- AlIn2BP4 [Amm2, #38], Pb_Al center, 1-in-4 replacement: PBEsol (remark: doubtful) substitutional energy 2.2 eV
- WSTe [Imm2, #44]: PET-OMAD-S+D3(BJ) (machine-learned potential) volume 20 Å3/atom
- CdHg5Se6 [P31m]: PET-OMAD-S+D3(BJ) (machine-learned potential) Voigt–Reuss–Hill shear modulus 10.75 GPa, Young's modulus (Voigt–Reuss–Hill average) 30.30 GPa, energy of mixing ΔE_mix (reference states: CdSe and HgSe, both in space group P63mc) 2.479 meV atom⁻¹, isotropic Poisson ratio (VRH) 0.409, isotropic aggregate V_P 2.968 km/s, transverse acoustic velocity v_T in polycrystalline form 1.165 km/s
- Al2Ga4P3As3 [Pm, #6], Se_P center (site 1 of 3), 1-in-6 replacement: PBEsol substitutional energy 0.5 eV